{"compound": "Na3InS3", "space_group": "C2/c", "method": "r²SCAN+rVV10", "density [g/cc]": 2.70, "energy above the convex hull of competing phases [meV per atom]": 17, "E_coh per atom [eV per atom]": 3.36}
{"compound": "Rb4BeP2", "space_group": "R-3m", "method": "r2SCAN meta-GGA", "density [g/cc]": 2.70, "energy above the convex hull of competing phases [meV per atom]": -72, "E_coh per atom [eV per atom]": 2.42}
{"compound": "CoAlO2(OH)2", "space_group": "P2_1/m", "method": "r²SCAN+rVV10", "density [g/cc]": 4.42, "energy above the convex hull of competing phases [meV per atom]": 22, "E_coh per atom [eV per atom]": 5.00}
{"compound": "TaI2Cl3", "space_group": "Pmmn", "method": "r²SCAN+D4", "density [g/cc]": 3.93, "energy above the convex hull of competing phases [meV per atom]": 46}
{"compound": "TiV4C4", "space_group": "I4/m", "method": "GGA-PBEsol", "density [g/cc]": 5.59, "N(E_F) [per eV per atom]": 0.58}
{"compound": "PrRe2B6", "space_group": "Immm", "method": "GGA-PBE", "density [g/cc]": 10.20, "energy above the convex hull of competing phases [meV per atom]": 95, "N(E_F) [per eV per atom]": 0.34}
{"compound": "Li15Al2Si3", "space_group": "R3m", "method": "GGA-PBE", "density [g/cc]": 1.31, "energy above the convex hull of competing phases [meV per atom]": 28, "E_coh per atom [eV per atom]": 2.43, "N(E_F) [per eV per atom]": 0.34}
{"compound": "MgPd2Al", "space_group": "Fm-3m", "system": "no spin", "method": "r2SCAN meta-GGA", "density [g/cc]": 7.40, "E_coh per atom [eV per atom]": 4.21, "N(E_F) [per eV per atom]": 0.36}
{"compound": "Ti2SbP", "space_group": "P63/mmc", "method": "r2SCAN meta-GGA", "density [g/cc]": 5.72, "energy above the convex hull of competing phases [meV per atom]": -62, "E_coh per atom [eV per atom]": 4.84, "N(E_F) [per eV per atom]": 0.35}
{"compound": "Cd(CN)2", "space_group": "P-43m", "method": "r2SCAN meta-GGA", "density [g/cc]": 2.07, "energy above the convex hull of competing phases [meV per atom]": 355, "E_coh per atom [eV per atom]": 4.84, "expt.": "density = 2.23 g/cm³ (cubic)"}
{"compound": "SrAl2Si2", "space_group": "I4/mmm", "method": "r2SCAN meta-GGA", "density [g/cc]": 3.08, "energy above the convex hull of competing phases [meV per atom]": 63, "E_coh per atom [eV per atom]": 3.96, "N(E_F) [per eV per atom]": 0.14}
{"compound": "Ti5Si3O", "space_group": "P6_3/mcm", "method": "r2SCAN meta-GGA", "density [g/cc]": 4.64, "energy above the convex hull of competing phases [meV per atom]": -54, "E_coh per atom [eV per atom]": 5.79, "N(E_F) [per eV per atom]": 0.53}